[HSEsol] SrAl2ZrO6 (space group P4/mmm): computed lowest direct band-gap energy E_dir = 3.744 eV
[DD-RSH-CAM] rhombohedral ZrMnY2S6 (space group R3, rhombohedral), spins parallel: largest on-site spin moment = 4.577 μ_B